DFT results

- LaNiAl₁₁ in C2/m, no. 12: DFT-r2SCAN bulk modulus B0 89 GPa
- Ca₂ZnIn₅ in I4/mmm, no. 139: DFT-r2SCAN NN Ca–In separation 3.26 angstrom, NN Ca–Zn separation 3.26 angstrom, NN In–In separation 3.26 angstrom
- Sr₇Au₅ in C2/m, no. 12: DFT-r2SCAN formation energy per atom -0.68 eV atom⁻¹
- HfMoIr₆ in P4/mmm, no. 123: DFT-r2SCAN bulk modulus B0 329 GPa